formula & symmetry & case & functional & remark & result \\
\hline
InS & Fm-3m & - & AM05 & - & density of states within about 0.4 eV of the Fermi level 0.451 states/eV per atom \\
monoclinic SnCu$_2$Ag & #11 & point defect Fe$_\text{Cu}$ (next to 2 Ag, 6 Cu and 4 Sn), doped with 12.5% iron & optB88-vdW & - & density of states within about 0.4 eV of the Fermi level 0.390 states/eV per atom; spin polarisation near the Fermi level -28.77 %; net spin moment of the cell 2.238 μB; largest spin moment on one atom 2.077 μB \\
trigonal SnInPd & #156 & neutral point defect Sn$_\text{In}$, 27-atom host supercell & WC & - & density of states within about 0.4 eV of the Fermi level 0.391 states/eV per atom \\
Ti2CN & P4/mmm & Zr substituting for Ti (next to 4 C and 2 N), 1 in 16 & DFT-r2SCAN & - & density of states within about 0.4 eV of the Fermi level 0.292 states/eV per atom \\
cubic Rh$_2$FeMn & #225 & - & DFT-PBE & - & density of states within about 0.4 eV of the Fermi level 0.939 states/eV per atom; spin polarisation near the Fermi level 1.58 %; largest spin moment on one atom 3.478 μB \\
trigonal Ga$_3$PSb$_2$ & #156 & neutral point defect Ga$_\text{Sb}$ (site 2 of 2), 24-atom host supercell & DFT-PBEsol & doubtful & density of states within about 0.4 eV of the Fermi level 0.182 states/eV per atom \\
Ta3AlCN3 & Pmm2 & - & DFT-PBE & - & density of states within about 0.4 eV of the Fermi level 0.294 states/eV per atom \\
rhombohedral Nb$_2$CAl & #166 & point defect Ga$_\text{Al}$, doped with 14.3% gallium & DFT (LDA) & - & density of states within about 0.4 eV of the Fermi level 0.532 states/eV per atom \\
Sn2GeSi5 & R3m & Bi substituting for Si (next to 4 Si), 1 in 20 & LAK & - & density of states within about 0.4 eV of the Fermi level 0.120 states/eV per atom \\
B2 RuAl & Pm-3m & Ni substituting for Ru, 1 in 16 & DFT-PBEsol & doubtful & density of states within about 0.4 eV of the Fermi level 0.677 states/eV per atom \\
TaNb2N3 & P-6m2 & C substituting for N (next to 3 Nb and 3 Ta), 16.7% C & DFT-r2SCAN & - & density of states within about 0.4 eV of the Fermi level 0.247 states/eV per atom \\
L12 NiFe$_3$ & #221 & - & DFT-PBE & - & density of states within about 0.4 eV of the Fermi level 1.286 states/eV per atom; spin polarisation near the Fermi level -5.43 %; largest spin moment on one atom 2.177 μB \\
ScNbS2Se2 & P3m1 & - & DFT (LDA) & - & density of states within about 0.4 eV of the Fermi level 0.704 states/eV per atom \\
orthorhombic NiPdSi$_2$ & #31 & - & DFT-PBE & - & density of states within about 0.4 eV of the Fermi level 0.288 states/eV per atom \\
monoclinic ordered WSe$_{0.5}$Te$_{1.5}$ & #6 & point defect Nb$_\text{W}$ (site 2 of 4), doped with 12.5% niobium & r²SCAN+D3(BJ) & - & density of states within about 0.4 eV of the Fermi level 0.277 states/eV per atom \\
tetragonal YB$_2$C$_2$ & #127 & - & DFT-PBEsol & - & density of states within about 0.4 eV of the Fermi level 0.166 states/eV per atom \\